Computed values

Sn₂Ge₃Se₆ in C2, no. 5
functional: AM05
remark: doubtful: it includes the strain energy of another functional's geometry
enthalpy of mixing ΔH_mix from the C2/m end members Sn₅Se₆ and Ge₅Se₆: 6.636 meV/atom